First-principles data

r²SCAN predicts that an O atom (bonded to 4 In; 3.38 Å from the defect) at an O vacancy (charge 0; the missing O was bonded to 2 In, 1 Ga and 1 Zn; nearest metals Ga at 1.4 Å, Zn at 1.6 Å, In at 2.5 Å, In at 2.9 Å and Ga at 3.1 Å) in low-density a-InGaZnO4 (ρ = 5.53 g/cm³) (remark: such values missed their lab check; a learned potential made the glass) has a ¹⁷O C_Q of 2.64 MHz and an asymmetry parameter of the nuclear quadrupole interaction of 0.59.